First-principles data

1. BaGeTeO6 (P-6c2, No. 188): SevenNet-l3i5 (machine-learned potential) softest optical mode frequency at q = 0 (negative if unstable) 52.22 1/cm
2. CuAu2AsTe4 (I-42m, No. 121): r2SCAN softest optical mode frequency at q = 0 (negative if unstable) 33.18 1/cm
3. HfZr4S3Se7 (P3m1, No. 156): rVV10 softest optical mode frequency at q = 0 (negative if unstable) 13.50 1/cm
4. Ag2AlBS4 (I-4): MACE-MPA-0 (machine-learned potential) softest optical mode frequency at q = 0 (negative if unstable) 42.93 1/cm
5. MgSnPbTe3 (Imm2, No. 44): PBEsol softest optical mode frequency at q = 0 (negative if unstable) 40.33 1/cm
6. YGaCO (R-3m, No. 166): PBEsol softest optical mode frequency at q = 0 (negative if unstable) 87.74 1/cm
7. Sr4SnSe5 (R-3m, No. 166): PBEsol softest optical mode frequency at q = 0 (negative if unstable) 40.45 1/cm, average electronic part of the relative permittivity 6.855, polarization-averaged long-wavelength refractive index 2.618
8. Mg2IrPtCu4 (I4/mmm, No. 139): HSE06 softest optical mode frequency at q = 0 (negative if unstable) 69.53 1/cm